Computed values

Within HSE06, Ag1 O3 P1 [P21/c, monoclinic] is found to have a theoretical band gap of 3.5 eV.
H2 Pd2 Pt1 [Immm, orthorhombic] was studied in r2SCAN, where its theoretical band gap equals 0.0 eV.
Within r2SCAN+rVV10, Br1 Cl1 Zn1 [I212121, orthorhombic] is found to have a theoretical band gap of 4.1 eV.
Fe1 O6 Pb2 V1 [Pm, monoclinic] was studied in r2SCAN+U, where its theoretical band gap equals 1.9 eV.
Within HSE06, As1 Hg1 O4 Zn1 [P-1, triclinic] is found to have a theoretical band gap of 3.4 eV.
Ag1 Mg1 Na1 Te2 [Pmc21, orthorhombic] was studied in r2SCAN+rVV10, where its theoretical band gap equals 1.7 eV.
Within HSE06, Au2 S1 [Pn-3m, cubic] is found to have a theoretical band gap of 2.8 eV.
Within r2SCAN, Ga2SiO5 [P-1] is found to have a theoretical band gap of 4.5 eV.